DFT (r2SCAN) predicts that a (010)-oriented Sr2TiO4 surface (Pnma) has a surface energy of 0.8 J/m2. DFT (r2SCAN) gives the (001) surface of LuRu2Si2 (I4/mmm) a surface energy of 1.6 J/m2. DFT (r2SCAN) gives a (10-14)-oriented ilmenite MgTiO3 surface a surface energy of 1.2 J/m2. DFT (r2SCAN) predicts that a (100)-oriented HfZn surface (Pm-3m) has a surface energy of 2.2 J/m2. DFT (r2SCAN) gives a (0001)-oriented Re3Tc surface (P63/mmc) a surface energy of 2.6 J/m2. DFT (r2SCAN) gives a (20-21)-oriented ThRu3B2 surface (P6/mmm) a surface energy of 2.1 J/m2. DFT (r2SCAN) gives a (013)-oriented ordered W0.5Mo0.5B surface (Amm2) a surface energy of 2.7 J/m2. DFT (r2SCAN) gives the (100) surface of Au3Al (Pm-3m) (another cut) a surface energy of 1.0 J/m2.